DFT results

GaSrP(001) surface (Pnma, no. 62) by r²SCAN → specific surface energy 0.70 J m⁻²
Al₂InNi₅(001) surface (I4/mmm, no. 139), spin-paired calculation by r²SCAN → specific surface energy 1.73 J m⁻²
Ti₅ScN₄(112̄) surface (C2/m, no. 12) by r²SCAN → specific surface energy 1.72 J m⁻²
Sc2WC2 (C2/c), (010) surface by r²SCAN → specific surface energy 2.04 J m⁻²
V₂MgO₅(023) surface (Cmcm, no. 63) by r²SCAN → specific surface energy 0.92 J m⁻²
Pt₄La₄Sr(001) surface (I4/m, no. 87) by r²SCAN → specific surface energy 0.64 J m⁻²
Ta₃Si₂(221) surface (P4/mbm, no. 127) by r²SCAN → specific surface energy 2.24 J m⁻²
InLu₃(101̄0) surface (P6₃/mmc, no. 194) by r²SCAN → specific surface energy 1.06 J m⁻²
C₄S₂F₁₂(012) surface (P2₁/c, no. 14) by r2SCAN+rVV10 → specific surface energy 0.13 J m⁻²
LaRuGe (P4/nmm), (001) surface by r²SCAN → specific surface energy 0.42 J m⁻²
Ru3Si (P4/mmm), (101) surface by r²SCAN → specific surface energy 2.56 J m⁻²
Y₄AsTe₃(201) surface (Cmmm, no. 65) by r²SCAN → specific surface energy 0.49 J m⁻²
Ti₃Zr₂Pb₅O₁₅(010) surface (Pmm2, no. 25) by r²SCAN → specific surface energy 0.74 J m⁻²
Ni₆NdGe₄(101̄0) surface (P6̄m2, no. 187), spin-paired calculation by LDA → specific surface energy 1.83 J m⁻²
Mn₂Li₂Si₄O₁₁(011̄) surface (P1̄, no. 2) by r2SCAN+U → specific surface energy 0.98 J m⁻²
Cd₂Si₂As₃P(111̄) surface (C2, no. 5) by r2SCAN+rVV10 → specific surface energy 0.81 J m⁻²
Li₂SiTe₃(110) surface (Cc, no. 9) by r²SCAN → specific surface energy 0.25 J m⁻²
NiZrGe₂(101) surface (P4/nmm, no. 129) by r²SCAN → specific surface energy 1.60 J m⁻²
Na3VO4 (Pmn21), (010) surface by r²SCAN → specific surface energy 0.42 J m⁻²
spinel Ga₂ZnO₄(100) surface by r²SCAN → specific surface energy 1.38 J m⁻²
LuRhSn (P-62m), (11-21) surface by r²SCAN → specific surface energy 1.26 J m⁻²
alpha-quartz GeO₂(0001) surface by r²SCAN → specific surface energy 0.84 J m⁻²
Pt₅Ni₆(11̄2) surface (P1, no. 1), spin-paired calculation by r²SCAN → specific surface energy 1.90 J m⁻²
Cd₃Zr₃O(311) surface (Fd3̄m, no. 227) by r2SCAN+rVV10 → specific surface energy 1.57 J m⁻²